compound & symmetry & functional & result \\
\hline
Zr$_{4}$Ru$_{3}$Zn & Pmmm, No. 47 & r2SCAN meta-GGA & nearest neighbours (Zr–Ru) 2.81 Å; nearest neighbours (Zr–Zn) 2.83 Å \\
LiAc2TaS6 & R-3 & r2SCAN meta-GGA & nearest neighbours (Ta–S) 2.43 Å; nearest neighbours (Li–S) 2.52 Å; nearest neighbours (Ac–S) 2.96 Å \\
Ca2AuGeSi2 & Fmmm & r2SCAN meta-GGA & nearest neighbours (Si–Si) 2.31 Å; nearest neighbours (Ge–Si) 2.38 Å; nearest neighbours (Au–Si) 2.39 Å; nearest neighbours (Ca–Ge) 3.18 Å \\
Nb$_{2}$Si & P$\bar{6}$2m, No. 189 & r2SCAN meta-GGA & nearest neighbours (Nb–Si) 2.52 Å \\